1. tetragonal LiAg2Cd (space group P4/mmm, no. 123): PET-MAD-S 1.6 (machine-learned potential) V/N 17.1 Å³ per atom
2. tetragonal ordered In0.5Ga0.5As (space group P-4m2, no. 115), neutral vacancy on the In sublattice (site 1 of 2), 24-atom supercell, referenced to the pure elements: DFT-PBEsol defect formation energy 3.08 eV
3. In5GaTe6, freestanding sheet: DFT-PBEsol effective mass of electrons 0.15 mₑ
4. GaAlO3 (space group R3c): vdW-DF (remark: doubtful: it includes the strain energy of another functional's geometry) E_f -2.47 eV/atom
5. orthorhombic Sr3As4 (space group Fdd2, no. 43), (010) surface, 8.9 Å slab: HSE06@PBE theoretical minimum vertical band gap 1.365 eV
6. hexagonal V3S4 (space group P63/m, no. 176), (0001) surface, 4.8 Å slab: DFT (r2SCAN) WF 4.68 eV
7. monoclinic ZrO2 (space group P21/c, no. 14), (010) surface, 5.2 Å slab: DFT (LDA) (remark: doubtful: the cell's symmetry or starting geometry may have kept it from a lower structure) electron affinity (EA) 1.80 eV; vs measured: ZrO2 (phase not stated): electron affinity = 2.4 eV
8. rhombohedral AlCu (space group R-3m, no. 166), (10-10) surface, 5.6 Å slab: revPBE (remark: doubtful: it includes the strain energy of another functional's geometry) specific surface energy 1.18 J m⁻²